r²SCAN run on zincblende CdTe, interstitial S diffusion, q=0 (remark: The final single points moved r2SCAN's barrier by +0.14 eV, so it depends on the k-points, or on which electronic state a run finds; this method missed its lab check) finished: migration barrier in all three dimensions = 0.37 eV